r²SCAN predicts that Na2BiF6 in P42/mnm has a nearest neighbours (Bi–F) of 2.14 Å and a nearest neighbours (Na–F) of 2.26 Å. HSE06 predicts that N on O's site next to a vacancy of Al in rhombohedral LaAlO3 in R-3c (remark: N_O–v_Al(+5) may not be converged; the host may rearrange around N_O–v_Al(+4)) has a transition level above valence band (+5/+4) of 0.59 eV and a transition level below conduction band (+5/+4) of 4.87 eV. r²SCAN predicts that Ba2YbTaO6 in #148 has a nearest neighbours (Ta–O) of 2.00 Å, a nearest neighbours (Yb–O) of 2.21 Å and a nearest neighbours (Ba–O) of 2.88 Å. r²SCAN predicts that amorphous Fe-Y-B (25 at.% Y and 13 at.% B, balance Fe) (remark: a learned potential made the glass; the density missed its lab check) has a mean coordination by solid-angle shells of 11.530 and a mean bond length by solid-angle shells of 2.756 Å. r²SCAN+rVV10 gives Au-197 Moessbauer spectrometry of Cs2Au2SnS4 in #70 a quadrupole splitting (Au) of -5.82 mm/s, a field gradient Vzz (Au) of -53.8 ×10²¹ V/m² and a field gradient's asymmetry (Au) of 0.35. r²SCAN+U+rVV10 gives Ag3CuCl8 in #12 an energy above hull of 3 meV/atom. r²SCAN with hybrid band edges gives a-Ti0.8Si0.2O1.71N0.19 in contact with GaN (remark: a learned potential made the glass; this method missed its lab check) a hole barrier of 0.68 eV. G0W0 and the Wannier-Mott model, for the lowest exciton, which may be dark or indirect gives Th2Se5 in #60 (on the r2SCAN structure) (remark: with the binding by the Wannier–Mott model) a calculated optical gap of 1.45 eV.